Calculated properties

| Crystal | System | Theory | Remark | Intrinsic E$_c$ from the steepest slope of the path (forward) [MV/cm] | Intrinsic coercive field for backward switching, from the steepest slope of the energy path [MV/cm] |
|---|---|---|---|---|---|
| polar orthorhombic (Pca21) ZrO2 with N on 3.12% of the anion sites and compensating vacancies on 1.56% of the O sites | (111) film at +2% biaxial strain, Zr32O61N2 cell, uniform polarization reversal through the tetragonal structure | LDA | the same calculation in r2SCAN+rVV10 missed its lab check; probably an upper bound; the tetragonal structure is distorted; real films switch at far lower fields | 6.5 | 4.9 |
| polar orthorhombic (Pca21) Hf0.5Zr0.5O2 with Tb on 6.25% of the cation sites and compensating vacancies on 1.56% of the O sites | stress-free, one quasi-random Hf15Zr15Tb2O63 cell, uniform polarization reversal through the tetragonal structure | r2SCAN+rVV10 | this method missed its lab check; real films switch at far lower fields | 10.8 | 8.1 |
| Ba/Ta co-substituted Pca2₁ HfO$_2$ (Ba on 6.25% of cation sites, Ta on 12.5% of cation sites) | σ = 0, one Hf$_{26}$Ta$_4$Ba$_2$O$_{64}$ SQS supercell, coherent polarization reversal with polar/spacer layer exchange | r²SCAN | the same calculation in r2SCAN+rVV10 missed its lab check; real films switch at far lower fields | 6.9 | 11.0 |
| Sr/Mo co-substituted Pca2₁ ZrO$_2$ (Sr on 3.12% of cation sites, Mo on 3.12% of cation sites) | σ = 0, one Zr$_{30}$SrMoO$_{64}$ SQS supercell, coherent polarization reversal with polar/spacer layer exchange | PBEsol | the same calculation in r2SCAN+rVV10 missed its lab check; real films switch at far lower fields | 7.5 | 7.0 |